1. VNaOF4 (space group P2_1/c, No. 14): r2SCAN EFG Vzz (Na) 0.64 ×10²¹ V/m², EFG asymmetry parameter η at the Na site 0.92, magnitude of CQ(Na) 1.61 MHz, Na NQR frequency ν_NQR (highest line) 0.910 MHz, EFG Vzz (V) 1.22 ×10²¹ V/m², EFG asymmetry parameter η at the V site 0.99